Simulation summary

crystal & symmetry & system & theory & remark & result \\
\hline
fluorinated α-Al$_2$O$_3$(0001), with 15.3 bridging F per nm², after replacing 1.5 O per nm² by 2 F each & - & removal of one surface atom as AlF3(g), cell area 1.37 nm² & HSE06//r2SCAN+rVV10 & not checked against measurements; a rebuilt layer, which a real surface needn't reach; an upper bound & ΔE$_{removal}$ at the most favorable site found, with any ligands drawn from the surface 2.73 eV \\
thermal ALD of TiSi2 on Si-terminated C54-TiSi2(111) from TiCpCl3, then Si3H8 & - & doses: 10 Pa for 2 s then 100 Pa for 10 s, with 5 s purges & a mean-field microkinetic model on rev-vdW-DF2 (worse than guessing on published processes) & this model missed its lab check; the model has no sink for the precursor's carbon, so any that stays limits growth; saturation is unsure, as dense layers rebuild the surface; no growth of TiSi2, with solid C favoured; that may be false, as this functional puts deposition too far uphill; not yet steady & net Si atom uptake per ALD cycle at 400 °C 0.012 atoms/nm²; net Ti atom uptake per ALD cycle at 400 °C 0.0059 atoms/nm² \\
bare (110)-oriented rutile SnO$_2$ surface & - & etch step CHF3(g) → CF2 (near the surface, with no covalent bond to it) + F (on 1 Sn) + H (on 1 O) (CHF3 breaking its C-F bond), in-plane cell area of 1.29 nm² & transition-state theory on r2SCAN+rVV10 & not checked against measurements; sensitive to the slab's thickness & log10 of the forward rate per vacant site (s⁻¹) from the gas at a reactant partial pressure of 1 Torr and 250 °C 3.3; log10 of the forward rate per vacant site (s⁻¹) from the gas at a reactant partial pressure of 1 Torr and 600 °C 3.0; log10 of the rate constant in s⁻¹ for passage from the adsorbed state through the TS at 25 °C 3.3; log10 of the rate constant in s⁻¹ for passage from the adsorbed state through the TS at 250 °C 7.4; log10 of the rate constant in s⁻¹ for passage from the adsorbed state through the TS at 600 °C 9.7 \\
the gas-phase reaction LaCl3 → LaCl2 + Cl & - & - & ωB97M(2)//PBE0-D3(BJ) & not checked against measurements & bond dissociation enthalpy, ΔH_298 512.9 kJ mol⁻¹ \\
CdI2-type HfS$_2$ & - & interstitial Mg & HSE06 & - & nearest-neighbour Mg–S distance, charge state +2 2.56 Å \\
post-perovskite IrNaO$_3$ & - & at the r2SCAN equilibrium geometry, lattice constants ordered a < c < b & r2SCAN+SOC + Boltzmann transport with a constant mean free path & the same calculation in r2SCAN missed its lab check; so anisotropic that a polycrystal's value can lie far from the mean; numerically unsure, as it hardly conducts in one direction & ordinary low-field Hall coefficient R$_H$ for B ∥ a at 295 K (negative for electrons) -5.20 ×10⁻¹⁰ m³/C; ordinary R$_H$ (B ∥ b, B → 0, 295 K) -1.85 ×10⁻¹⁰ m³/C; 295 K low-field ordinary Hall coefficient (B along c, electrons negative, holes positive) -0.639 ×10⁻¹⁰ m³/C; ordinary Hall coefficient R$_0$ in the weak-field limit at 295 K, averaged over directions (negative for electron-like carriers) -2.56 ×10⁻¹⁰ m³/C \\
perovskite-type LaLuO$_3$ & - & pseudomorphic (001) layer, equibiaxial strain -2%, crystal symmetry P21/m, pseudocubic axis convention a ≤ b & PBEsol & the same calculation in PBEsol on the r2SCAN+rVV10 structure missed its lab check & aa component of the electronic dielectric tensor 4.73; high-frequency dielectric constant along b 4.51; clamped-ion dielectric constant in the c direction 4.77 \\
amorphous InGaZnO_x (In/Ga/Zn molar ratio 5/1/3) & - & O atom (bonded to 1 In and 2 Ga at 1.86 to 2.09 Å), no defects, quench #4 & LAK on r2SCAN geometries & such values missed their lab check; a learned potential made the glass & ¹⁷O quadrupolar coupling constant C_Q 6.15 MHz \\
wurtzite AlN with P on 4.17% of the anion sites & - & stress-free, Al48P2N46 cell & r2SCAN+rVV10 & - & open-circuit LA velocity along c, v$_L$^D 11.09 km s⁻¹ \\
amorphous hydrogenated silicon with 10 at.% hydrogen content (simulated as H$_{12}$Si$_{108}$) & - & reaction Si-H + HF → Si-F + H2 of one molecule with one Si-H bond, at one 1.5 Å bond picked for a low product, with the attacked Si bonded to 1 H and 3 Si, and the leaving H to 1 Si, at the transition state & r2SCAN+rVV10 & a learned potential made the glass & imaginary frequency (rest of the glass fixed) 860 cm^-1; interatomic distance from the attacked Si center to the leaving-group H 1.73 Å; r(Si_attacked–F_molecule) 2.20 Å; separation between the incoming molecule's F and the transferred H 1.19 Å; d(H_leaving–H_transferred) 0.98 Å \\
Si–Si bond cleavage in the silicon cluster model Si(SiH$_3$)F$_2$-SiH$_3$ by two HF molecules in aqueous solution & - & 3 extra explicit H2O, [preassociated etchant] = 1 M, associative alternative to the lowest-energy path found & ωB97M-V/C-PCM//B3LYP-D4 & this method missed its lab check; the vibrations don't confirm a saddle & Δ‡G at 25 °C (greatest increase from the reactants or any preceding local minimum) 106.8 kJ mol⁻¹ \\
antipolar orthorhombic (Pbca) Hf0.5Zr0.5O2 with Cd on 3.12% of the cation sites and compensating vacancies on 1.56% of the O sites & - & stress-free, one quasi-random Zr16Hf15CdO63 cell & LDA & not checked against measurements & relative energy with respect to the ferroelectric Pca2_1 phase -13.5 meV per formula unit \\
rutile (O$_2$Ti) & - & Ti-site Ag, total magnetization (μB): 0 for q = -1, 1 for q = -2, metastable minimum for q = -2 & DD-r2SCAN & the spin is unsure; a lower electronic state was found; depends on the cell's size; the host also self-traps holes; such values missed their lab check & E$_{em}$ for hole capture at q = -2 (vertical, if radiative) 0.24 eV; vertical photoionization energy for hole emission from charge state -1 2.26 eV \\
AlMe3 adsorbed on α-quartz SiO2(0001) with 9.7 geminal silanols per nm² & - & 0.70 intact molecules per nm² & CCSD(T)-corrected RPA+rSE//r2SCAN+rVV10 & not checked against measurements; counts from the monomer, though the vapour can be largely dimers & energy of adsorption, negative when adsorption is favorable -0.89 eV \\
the reaction Ir(MeCp)(chd)(g) → Ir(s) + chd(g) + 17/18 cyclo[C(CH2)CHCHCHCH](g) + 1/3 CH4(g) & - & chd: 1,3-cyclohexadiene & RPBE//rev-vdW-DF2 & this method missed its lab check, putting depositions too far uphill & ZPE-uncorrected reaction energy (electronic energies only) 0.21 eV; Gibbs free energy change at 200 °C for gaseous reactants and products each at 1 bar -0.95 eV; Gibbs free energy change at 300 °C for gaseous reactants and products each at 1 bar -1.16 eV; Gibbs free energy change at 400 °C for gaseous reactants and products each at 1 bar -1.38 eV \\
gas-phase reaction Si(CH3)3(NHSi(CH3)3) + Si(NH2)4 → Si(CH3)3(NHSi(NH2)3) + Si(CH3)3(NH2) & - & second reactant: a molecular model of an amino group; surface modeled: silicon nitride & r2SCAN-D4//ωB97X-D3(BJ) & not checked against measurements & Δ‡H at 298 K (singlet PES, referenced to separated reactants) 151.0 kJ mol⁻¹ \\
vacancy of S in free-standing monolayer MoSSe (Janus 2H) & - & - & HSE06 & not checked against measurements & q = 0 formation energy w.r.t. α-S 3.15 eV \\
Zn(C$_2$H$_5$)F(ads) → ZnF(ads) + C$_2$H$_5$(ads) on Rh(111) & - & - & r2SCAN+rVV10//rev-vdW-DF2 & the same calculation in rev-vdW-DF2 missed its lab check; the saddle is mainly another motion than the bond's breaking; the slab's lower magnetic state isn't used & barrier height from the adsorbed reactant to the transition state 0.22 eV; transition-state energy referenced to the vapor-phase reactant -1.50 eV \\
aqueous cleavage of the Si-Si bond of Si(OSiH3)3-SiH3 (a cluster model of silicon under its native oxide) by F⁻ & - & 3 extra explicit H2O, [etchant] = 1 M, associative pathway & r2SCAN-D4/SMD//B3LYP-D4 & this method missed its lab check & Δ‡G at 25 °C (greatest increase from the reactants or any preceding local minimum) 68.0 kJ mol⁻¹; lg(k/s⁻¹) per bond from Eyring theory at 25 °C and c(etchant) = 1 mol/L 0.9 \\
gaseous NO & - & name: nitric oxide & PBE0-D3(BJ)//ωB97X-D3(BJ) & this method's mean absolute error is over its lab check's limit & electron affinity (adiabatic) 0.20 eV \\
wurtzite Ga0.75Sc0.25N with B on 8.33% of the cation sites & - & stress-free, one quasi-random Ga32Sc12B4N48 cell, uniform polarization reversal through the layered hexagonal structure & LDA & the same calculation in r2SCAN+rVV10 missed its lab check; real films switch at far lower fields & forward-switching intrinsic E$_c$, from the steepest gradient of the energy–polarization path 23.3 MV/cm; intrinsic coercive field from max. dE/dP along the path, backward switching 27.4 MV/cm \\
IM2 (aqueous Ge–Sn cleavage by OH⁻, Ge(OH)$_3$-SnH$_3$ cluster model of GeSn) & - & 3 further explicit waters, etchant at 1 mol/L, associative path; at this point: with the bond broken and a new group on the center & ωB97M-V/SMD//B3LYP-D4 & - & charge of the central Ge in Knizia's intrinsic atomic orbital scheme 1.77 e; IAO charge on the leaving Sn -0.09 e \\
polar orthorhombic (Pca21) ZrO2 with Ce on 25% of the cation sites & - & stress-free, one quasi-random Zr24Ce8O64 cell, single domain, axis 1 the long one and 3 along the polarization as counted from fluorite & r2SCAN+rVV10 & not checked against measurements; the polar phase is strongly distorted & piezoelectric strain coefficient d$_{31}$ 3.4 pm/V; piezoelectric strain coefficient d$_{32}$ -2.5 pm/V; piezoelectric strain coefficient d$_{15}$ 0.8 pm/V; piezoelectric strain coefficient d$_{24}$ 12.7 pm/V \\
the reaction Ru(C2H5)Cl(CO)3* → RuCl(CO)3* + C2H5* on Ru(0001) & - & - & harmonic transition-state theory on RPBE//rev-vdW-DF2 & only an estimate, as no saddle converged & log10 of the reverse rate constant in s⁻¹ at 300 °C, per site at unit coverages -3.2 \\
the gas-phase dissociative ionization e⁻ + CuCp(NMe3) → Cu(NMe3)⁺ + Cp + 2 e⁻ & - & - & r2SCAN-D4//ωB97X-D3(BJ) & not checked against measurements & thermodynamic energy threshold E$_{thr}$ at 0 K 8.98 eV \\
gaseous LaCl3(NCMe)⁻ & - & doublet, anion of: (acetonitrile)trichlorolanthanum & ωB97X-D3(BJ) & - & zero-point energy 1.283 eV \\
LaF3(0001) & - & ligand transfer F* + SiCl4 → Cl* + SiFCl3, which hands Cl to a top La atom (originally bonded to 9 F; already with 1 Cl in place of as many F), 1.33 nm² cell & ωB97M-V//r2SCAN+rVV10 & not checked against measurements; other bonds change too & E$_{rxn}$, isolated reactants to isolated products -0.64 eV; ΔE$_{rxn}$ (separated reactants → adsorbed products, before desorption) -1.32 eV; product desorption energy 0.68 eV \\
zinc-blende AsGa & F-43m, cubic & N–vacancy defect pair ($\mathrm{N_{As}}$–$\mathrm{V_{As}}$), charge +1, atom: As with 4 Ga at 2.45 to 2.51 Å, 3.9 Å from the defect & r2SCAN ΔSCF & such values missed their lab check; one k-point can split like atoms by about 0.3 eV & ΔE$_B$(As 3d) relative to the perfect crystal 0.40 eV; As 3d initial-state CLS vs. defect-free bulk 0.43 eV; screening contribution to the As 3d binding-energy shift with respect to the pristine crystal -0.03 eV \\
gas-phase dissociative electron attachment e⁻ + SnH3(OMe) → SnH2(OMe) + H⁻ & - & - & r2SCAN-D4//ωB97X-D3(BJ) & not checked against measurements & thermodynamic energy threshold E$_{thr}$ at 0 K 2.31 eV \\
the gas-phase dissociative ionization e⁻ + GaEt3 → GaEt2 + C2H5⁺ + 2 e⁻ & - & - & r2SCAN-D4//ωB97X-D3(BJ) & not checked against measurements & thermodynamic energy threshold E$_{thr}$ at 0 K 11.00 eV \\
the reaction Mo(HI)N* → MoN* + HI* on Mo/N-terminated β-Mo2N(001) & - & - & RPBE//rev-vdW-DF2 & - & barrier height from the adsorbed reactant to the transition state 0.46 eV \\
amorphous InGaZnO_x (In/Ga/Zn molar ratio 1/1/2) & - & H atom (of a hydroxyl; nearest O at 1.018 and 1.58 Å; its O has Zn at 2.13 Å (which has 4 O), In at 2.17 Å (5 O), In at 2.39 Å (5 O)) at interstitial H (charge +1; as a hydroxyl; nearest metals In at 2.5 Å, Zn at 2.5 Å, In at 2.7 Å, In at 2.7 Å and Zn at 2.7 Å) & r2SCAN & such values missed their lab check, which had only other elements; a learned potential made the glass & ²H quadrupole coupling constant C_Q 0.155 MHz; electric field gradient asymmetry parameter 0.05 \\